Q: What does rev-vdW-DF2 give for pentane-2,4-dionate on the Pt(111) surface (1.69 nm² cell, acac: acetylacetonate)?
A: The work function (2.4 per nm²) is 3.99 eV, the mean Bader charge per adsorbate (2.4 per nm²) is -0.42 e, the work function (3.0 per nm²) is 3.83 eV, the mean Bader charge per adsorbate (3.0 per nm²) is -0.24 e, the work function (3.5 per nm²) is 4.37 eV and the mean Bader charge per adsorbate (3.5 per nm²) is -0.21 e.

Q: What does PBEsol on HSE06 geometries give for Cl on O's site next to Mg on Ga's site in β-Ga2O3 (C2/m) (charge +1, spin 1/2, on the O site with 3 Ga at a mean 1.91 Å and the Ga site with 6 O at a mean 2.00 Å, about C1 symmetry, nucleus: Mg with 5 O at 1.95 to 2.17 Å and 1 Cl at 2.40 Å, part of the defect, 2.17 Å from the atom with the most spin)?
A: The net spin on the atom (in its Voronoi cell) is -0.003 electrons.

Task: estimate the binary-encounter-Bethe (BEB) theory on Hartree-Fock orbitals with an ωB97M-V threshold result for gaseous AlMe(SiMe3) (name: methyl(trimethylsilyl)aluminium) (remark: this method missed its lab check).
Answer: peak total electron-impact ionization cross section 19.2 Å²

Task: estimate the r²SCAN+rVV10 on rev-vdW-DF2 geometries result for an ordered monolayer of the amine C12H27N (R-NH2 → RNH2*, R = dodecyl) on bare tetragonal SrTiO3(001), SrO-ended (4.95 molecules per nm², 3 per cell) (remark: not checked against measurements).
Answer: reaction energy per molecule (from the uncoated surface and the gas, negative if favourable) -1.76 eV

Task: estimate the RPBE//rev-vdW-DF2 result for CH3CH(CH3)OH* → CH3CH(CH2)OH* + H* on Mo(110) precovered with 10.7 CO/nm² (cell cross-section 1.12 nm^2) (remark: it binds differently on the clean surface).
Answer: energy of the transition state less that on the clean surface, both relative to the gas 2.26 eV

Task: estimate the ωB97M-V/C-PCM//B3LYP-D4 result for Hf-O bond cleavage in the Hf(OH)3-OZr(OH)3 cluster model of doped or mixed HfO2 by HCl in aqueous solution (3 additional explicit water molecules, 1 M preassociated etchant, incoming ligand binds to the metal first) (remark: this method missed its lab check; the change with temperature is unreliable; the metal has fewer neighbors than in many solids, so may react far more easily than its film; the metal may hold too few waters; ωB97M-V's barriers on metals are below measured ones; forms with a further bridge, which can be much lower, were left out).
Answer: log10 of the Eyring rate per bond in s⁻¹ (80 °C, 1 mol/L of preassociated etchant) 3.2

Task: estimate the B3LYP-D4/C-PCM result for TS-2 of aqueous OH⁻ attack cleaving the Si–Si bond in SiH(SiH3)2-SiH3, a silicon cluster model (3 further explicit waters, etchant at 1 mol/L, associative path; at this point: Si-Si breaks).
Answer: magnitude of the imaginary frequency 76 cm-1

Task: estimate the HSE06 ΔSCF on r²SCAN geometries result for a F–Y defect pair (F_O–Y_Ge) in quartz-type GeO2 (charge -2, atom: F with 1 Ge at 1.97 Å, 1 Y at 2.23 Å and 3 O at 2.44 to 2.51 Å, part of the defect) (remark: such values missed their lab check, which had only other elements).
Answer: core-level F 1s binding-energy shift (relative to F on O's site at charge +1) -4.82 eV

Q: What does B3LYP-D4/C-PCM give for the first intermediate in the aqueous cleavage of the Si-O bond of SiF-O at a corner of the prism Si6O9, on the edge between its two triangles, whose other corners bear H (a cluster model of SiO2) by F⁻ (3 further explicit waters, etchant at 1 mol/L, associative path; at this point: adduct)?
A: The Si-O distance (bond to the leaving group) is 1.670 Å.

Q: What does DFT (r2SCAN) give for interstitial oxygen near the interface between amorphous La2O3 and the underlying amorphous SiO2 (interface 1, 2.7 Å into a-La2O3, bonds to 2 La + 1 O (q = 0) and to 3 La + 1 Si (q = -2)) (remark: one site in one model; includes a wider rearrangement of the stack; the defect moves or rebonds away from this site; not converged with the cell's size; the same calculation in HSE06 missed its lab check)?
A: The effective correlation energy U (charge -1) is -0.55 eV.

Q: What does RPBE//r²SCAN+rVV10 give for the etch step (*Si)SiCl3 + *Ge-Cl → *Si-*Ge + SiCl4(g), where the two that stay were already bonded before the step (SiCl4 leaving, with a neighbour's Cl; once the site has reacted with 2 HCl) on Si0.5Ge0.5(100)-(2×1), with one Cl on each dimer atom (at the Si that starts bonded to Cl at 2.04, Cl at 2.04, Cl at 2.04 and Si at 2.38 Å, whose 2.38 Å bond breaks, 1.22 nm² cell) (remark: r2SCAN+rVV10 missed its lab check on desorption; includes the strain of a crowded layer; may include the relief of strain in an etched pit; one random arrangement of the alloy)?
A: The reaction energy (to the separated products) is -1.30 eV and the desorption energy of the gaseous product is -0.75 eV.

Q: What does optB86b-vdW give for a bilayer of BiTeI (I-Bi-Te from the bottom) on BiTeI (Te-Bi-I from the bottom) in AbC AbC stacking (stacking listed bottom to top, anions in uppercase) (remark: not checked against measurements; sensitive to the choice of valence shells)?
A: The interlayer spacing between the facing atomic planes is 3.275 Å.

Q: What does PBE0-D3(BJ)//ωB97X-D3(BJ) give for the gas-phase insertion pathway from Ta(CH3)3Cl2 + GeH2 to Ta(GeH2CH3)(CH3)2Cl2 (remark: the same calculation in ωB97M-V missed its lab check on transition metals' reaction enthalpies)?
A: The reaction enthalpy at 298 K is -181.9 kJ/mol.

Task: estimate the rev-vdW-DF2//r²SCAN+rVV10 result for CO adsorbed on the hydroxylated (1-102) surface of α-Al2O3 carrying 4.1 terminal and 4.1 bridging OH per nm² (molecular adsorption, coverage 0.82 nm⁻²) (remark: not checked against measurements).
Answer: adsorption energy (negative if bound) -0.69 eV

Q: What does RPBE//rev-vdW-DF2 give for CH3OH(a) → CH3O(a) + H(a) on Ru(0001) precovered with 1.3 2,3-dimethylbutadiene/nm² (1.59 nm² cell, dmbd: 2,3-dimethylbutadiene)?
A: The activation barrier from the adsorbed reactant is 0.76 eV and the reverse activation barrier from the separately adsorbed products is 1.28 eV.

Task: estimate the r²SCAN+rVV10 result for Zr(NEtMe)4 adsorbed on α-cristobalite SiO2(101) with 4.9 F per nm² (molecular adsorption, coverage 0.61 nm⁻²).
Answer: deformation energy of the surface 0.01 eV, deformation energy of the adsorbate 0.06 eV, interaction energy of the deformed adsorbate and surface -0.78 eV and nonlocal dispersion term of the adsorption energy -0.58 eV

Q: What does r²SCAN with half a core hole give for an O atom (of a hydroxyl; neighbours Ga at 1.93 Å (which has 4 O), In at 2.35 Å (6 O); H at 0.975 Å; 0.97 Å from the defect) at interstitial H (charge +1; as a hydroxyl; nearest metals Ga at 2.4 Å, In at 2.6 Å, In at 2.8 Å, Zn at 2.9 Å and Ga at 3.1 Å) in amorphous InGaZnO4 quenched at 270 K/ps (convolved with a 1 eV broadening function, energies calibrated on the observed peak of ZnO) (remark: such values missed their lab check; a learned potential made the glass)?
A: The onset of the O K-edge absorption (where the cross-section reaches 0.25 Mb) is 533.82 eV, the centroid of the O K-edge absorption (over 528 to 548 eV) is 539.43 eV, the peak energy of the O K-edge absorption (1st of 2 peaks) is 535.9 eV and the peak energy of the O K-edge absorption (2nd of 2 peaks) is 545.4 eV.

Q: What does HSE06 on r²SCAN geometries give for the metal atom (of those within 4 Å) whose 1s level changes most at an O vacancy (charge +2) in indium zinc oxide (amorphous, 2 In per 1 Zn) (remark: such values missed their lab check, which had only other elements; a learned potential made the glass; some sites aren't minima in HSE06; some sites include a lasting rearrangement of the glass)?
A: The size of the quadrupole coupling C_Q of ¹¹⁵In (mean over the 3 sites where it's bonded to 6 O) is 211 MHz.

Task: estimate the transition-state theory on r²SCAN+rVV10 result for a single Bi adatom at a B step (with a triangular microfacet) of Ag(111) (remark: this method missed its lab check on barriers).
Answer: rate per path of descending the step by a hop (25 °C) 12 s⁻¹, rate per path of descending the step by a hop (100 °C) 1900 s⁻¹, rate per path of descending the step by a hop (250 °C) 620000 s⁻¹ and rate per path of descending the step by a hop (400 °C) 1.5e+07 s⁻¹

Q: What does DD-PBE0 give for F_O in amorphous In-Ga-Zn-O (In:Ga:Zn = 1:1:4) (O site, original bond lengths 1.82 Å (Ga), 1.90 Å (Zn), 1.94 Å (Zn)) (remark: a learned potential made the glass; not checked against measurements; one site in one model; one of its charges may have a lower form)?
A: The transition level below conduction band (+1/-1) is -0.09 eV.

Q: What does r²SCAN + SOC + Boltzmann transport with a constant mean free path give for CaCu9Cd2 (No. 127) (relaxed using the r2SCAN functional) (remark: the same calculation in r2SCAN missed its lab check)?
A: The apparent carrier density from the size of the mean Hall coefficient at 295 K is 5.74 ×10²² cm⁻³ and the Hall mobility at 295 K per nm of mean free path is 0.961 cm²/(V s).

Q: What does r²SCAN on HSE06 geometries give for a Hf–Sc defect pair (Hf_Al–Sc_Al) in AlN (charge -1, spin 1, about Cs symmetry, nucleus: Al with 4 N at 1.84 to 1.89 Å, 3.24 Å from the atom with the most spin, mean of 2 alike)?
A: The quadrupole coupling eQVzz/h of ²⁷Al is 2.66 MHz and the net spin on the atom (in its Voronoi cell) is 0.011 electrons.

Task: estimate the r²SCAN ΔSCF on HSE06 geometries result for a Si atom (bonded to 4 O at 1.59 to 1.75 Å; 2.3 Å from the defect's centre; 1.8 Å into the amorphous SiO2 from the interface) at interstitial H (charge +1; 1.4 Å into the amorphous SiO2 from the interface) in a stack of SiO2 on (111) silicon (remark: atoms' shifts narrowly missed their lab check; one small model of the interface; the frozen core made Si's shifts 12% too large in test molecules; includes this model's interface dipole).
Answer: core-level Si 2p binding-energy shift (relative to the mean line inside the Si without the defect) 4.83 eV

Q: What does DFT (r2SCAN) give for CdS (No. 216) (tensile loading in the [100] direction, uniaxial stress state)?
A: The Young's modulus (at small strain) is 26.6 GPa.